First-principles data

At the MS1 level, tetragonal NbNO5 (P4/nmm) shows an electron effective mass of 0.92 m_e.